DFT results

When the (100) surface of RbLaPt4 (F-43m) (another cut) is calculated with r²SCAN+rVV10, the surface energy per unit area is 1.23 J/m2.
When the (20-21) surface of TiS (P-6m2) is calculated with r2SCAN, the surface energy per unit area is 1.71 J/m2.
When the (010) facet of Li2La2Ge3 (Cmcm, orthorhombic) is calculated with PBE, the surface energy per unit area is 0.94 J/m2.
We ran r2SCAN on the (001) surface of Pt2Ge (Pnma) and found that its surface energy per unit area is 1.31 J/m2.